trigonal VWCN in P3m1 was studied in r2SCAN (remark: doubtful), where its 300 K lattice-scattering resistivity in the basal plane equals 25.65 micro-ohm cm, its c-axis electron-phonon resistivity at 300 K equals 24.57 micro-ohm cm, its electron-phonon coupling strength λ equals 0.110 and its electron mean free path at 300 K equals 17.87 nm. Within LDA, tetragonal Ti-Ru-Ni-Al compound TiRuNiAl in P4mm (lattice fixed to that of TiRuRhAl) is found to have a N(E) within ~0.2 eV of E$_F$ of 0.563 states/eV per atom and an average Fermi velocity of 2.984 10⁵ m/s. trigonal strontium lanthanum gold phosphide SrLaAu$_2$P$_2$ in P$\bar{3}$m1 (-3.6% axial strain in the [11$\bar{2}$0] direction) was studied in r2SCAN, where its average volume per atom equals 23 Å3/atom. Within r2SCAN, tetragonal Pb$_5$C$_4$Ge in I$\bar{4}$m2 ((001) biaxial strain, ε$_∥$ = +1%, ε$_⊥$ = 0) is found to have a min. optical phonon freq. at Γ (imag. as negative) of 31.98 cm⁻¹. Mg2Cd2Te3S in Cm was studied in r2SCAN+D3(BJ), where its m$_h$* (harmonic average over directions) equals 0.391 m_0. trigonal barium tantalum oxide Ba$_5$Ta$_4$O$_{15}$ in P$\bar{3}$m1 was studied in PBEsol (remark: without LO-TO splitting), where its maximum zone-center phonon frequency (no LO-TO splitting) equals 850 cm⁻¹. Within PBEsol, TiRu2In in Fm-3m is found to have a bulk modulus B of 213 GPa. hexagonal titanium aluminum phosphide Ti$_6$Al$_2$P in P$\bar{6}$2m was studied in PET-OMat-S (machine-learned potential), where its ΔE$_f$ equals -0.6 eV per atom.